Computed values

Task: estimate the PBEsol with a finer k-mesh on r2SCAN+rVV10 geometries result for a T-phase (P4mm) BaTiO<sub>3</sub> (001) layer between two grounded Cr (001) contacts (abrupt interfaces, bcc Cr metal strained to match a single-domain, TiO<sub>2</sub>-terminated film of 17 cation planes) (remark: the same calculation in r2SCAN+rVV10 missed its lab check; sensitive to spin; carriers spilled into the film in r2SCAN+rVV10, so barriers and fields reflect a pinned band edge, not the interface; includes any change in the interface's bonding).
Answer: change in the electron barrier on polarization switching (pointing away from the electrode minus toward it) 0.52 eV

Task: estimate the r²SCAN result for an Ru atom inserted into amorphous In<sub>2</sub>O<sub>3</sub> (net charge -1, Fermi energy at midgap, cell average over ground-state sites) (remark: not checked against measurements; a learned potential made the glass; charge or spin leaves the guest in some cells).
Answer: solution energy (against bulk Ru) 2.92 eV and solution energy (against a free Ru atom) -3.36 eV

Task: estimate the r²SCAN result for an iron-for-zirconium substitution in monoclinic zirconium(IV) oxide [P2<sub>1</sub>/c] (ground-state configuration in each charge state) (remark: not checked against measurements).
Answer: relaxation volume (charge -2, Fermi level at the valence band top) 3.1 Å³ and relaxation volume (charge -2, Fermi level at the conduction band bottom) 2.8 Å³

Task: estimate the r2SCAN on r2SCAN+rVV10 geometries result for a C atom (bonded to 2 O and C) of intact adsorbed acetic acid on Ir(111) surface with a 1/4 ML (2×2) oxygen overlayer in fcc hollow sites (adsorbate coverage of 0.98 per nm²) (remark: at best metastable, as a reacted form is lower).
Answer: Bader charge of C (ground state) 1.59 e, Bader charge of C (with the core hole, counting its charge) 0.39 e and adsorbate's gain of Bader electrons with the core hole (which overstates the charge transfer) 0.83